tetragonal Mn2FeO3 (I-4m2), start: HSE06 | spin-polarised G₀W₀@HSE06 | separation between the conduction band edge and the lowest unoccupied d level in G₀W₀ starting from HSE06 2.51 eV
triclinic MgTiV2O8 (P-1) | r2SCAN+U, of the electrons alone, at long wavelengths | optical anisotropy Δn 0.271 | refractive index (RI) 2.264
orthorhombic CuNbW2Te6 (Cmc2_1), temperature: 600, bands: hse06, carriers: holes, doping: 19 | strained cells' levels (r2SCAN, without spin-orbit coupling) | hole deformation potential Ξh 2.7 eV
tetragonal Y2Pd2O5 (P4_2/m) | DFT-r2SCAN | calculated direct band gap 1.73 eV
tetragonal Ba7Cd2In2O7 (I4/mmm) | a learned potential, harmonic, on a structure that the potential relaxed and DFT didn't | wavenumber of the lowest-lying q = 0 optical phonon computed with an ML potential (negative for an unstable mode) -60 cm^-1 | MLIP highest zone-center phonon frequency without the non-analytical correction 407 cm^-1 | lowest phonon frequency at cell-doubling wavevectors from a machine-learning potential (negative if imaginary) -65 cm^-1 | largest imaginary phonon frequency from a machine-learning potential (given as negative, 0 if none) -65 cm^-1 | upper limit of the phonon spectrum predicted by an ML potential 415 cm^-1
orthorhombic RuIr3O8 (Immm) | DFT-r2SCAN | width of the hyperbolic energy window 0.00 eV | chroma √(a*² + b*²) 22 | color coordinate L* 52 | a* 21 | b* color value (+ yellow, − blue) 7 | lowest plasma energy Ep over electric-field directions 2.59 eV
cubic Sc3GaO (Pm-3m) | DFT-PBEsol | D_calc 4.60 g/cm3 | decomposition energy ΔEd (compound minus competing phases) -66 meV per atom | DOS at the Fermi level 0.57 per eV per atom
rhombohedral ordered Sn0.375Ge0.5Si0.125 (R3m) | r2SCAN+rVV10 | shear modulus μ 41 GPa | E-modulus 100 GPa
orthorhombic FeSbO4 (iron(III) antimonate) (Cmmm) | r2SCAN+U, quasi-harmonic to first order | r2SCAN+U mean linear CTE at 300 K 4.9 ppm/°C | r²SCAN+U average coefficient of linear thermal expansion between 300 and 1000 K 6.4 ppm/°C | thermodynamic Grüneisen parameter at 300 K from r2SCAN with a Hubbard U correction 1.03 | r2SCAN+U thermal pressure coefficient at 300 K 2.80 MPa/K | thermal expansion coefficient along the a axis at 300 K (r2SCAN+U) 2.9 ppm/°C | αb at 300 K from r2SCAN+U 7.6 ppm/°C
monoclinic Li2Ni19Si6O32(001) surface (C2/m) | DFT-r2SCAN | ionization potential 3.04 eV
rhombohedral SiBO3 (R3) | DFT-r2SCAN | formation energy -2.52 eV/atom
orthorhombic CoMn5S4 (Pmm2) | DFT-r2SCAN | formation energy -0.80 eV/atom